{"formula": "TiN(111) with F adsorbed at full coverage in the would-be N positions of the next layer", "case": "reaction F* + Hf(NMe2)4 → NMe2* + HfF(NMe2)3 (Hf(NMe2)4 = tetrakis(dimethylamido)hafnium), surface cell area 0.93 nm²", "xc": "rev-vdW-DF2//r²SCAN+rVV10", "remark": "not checked against measurements; the gaseous product is hardly bound there; the product isn't quite the equation's", "adsorbed-product state energy with respect to the isolated reactants [eV]": 1.10}
{"formula": "bare Ru(0001) surface", "case": "reaction Ni(dmap)2 → Ni(dmap)* + dmap* (Ni(dmap)2 = bis(1-dimethylamino-2-propoxo)nickel), surface cell area 1.57 nm²", "xc": "r²SCAN+rVV10", "remark": "not checked against measurements", "annealed-surface reaction energy, separated reactants to adsorbed products [eV]": -3.99}